DFT results

r2SCAN on HSE06 geometries predicts that Ge on N's site in wurtzite GaN [P63mc] (charge 0, spin 1/2, about C1 symmetry, nucleus: Ga with 4 N at 1.93 to 1.95 Å, 5.0 Å from the atom with the most spin) (remark: the isotropic part lacks core polarization; in a test radical the isotropic part was over 25% off the all-electron value) has an isotropic hyperfine parameter a(⁶⁹Ga) of 27.2 MHz and a ⁶⁹Ga anisotropic hyperfine parameter b (A∥ = a + 2b) of 3.74 MHz.